According to DFT (r2SCAN), Cs3LuSb2 [Ibam] has a calculated energy band gap of 1.05 eV.

According to r2SCAN+rVV10, Ag3Tl3P2 [R-3m] has a calculated energy band gap of 0.00 eV.

At the hybrid DFT (HSE06) level, LiNdS2 [P4/nmm] (remark: 4f levels left out) shows a calculated energy band gap of 0.74 eV.

According to DD-r2SCANH with spin-orbit coupling, HfTa2O6F2 [Cm] has a calculated energy band gap of 5.68 eV.

At the hybrid DFT (HSE06) level, Ra2LaSbO6 [Fm-3m] shows a calculated energy band gap of 5.47 eV.

According to DFT (r2SCAN), LiCo2O4 [P2/m] has a calculated energy band gap of 0.00 eV.

According to hybrid DFT (HSE06), LiLaO2 [I41/amd] has a calculated energy band gap of 4.30 eV.

According to DFT (r2SCAN), GdLuO2Te [Cmce] has a calculated energy band gap of 1.42 eV.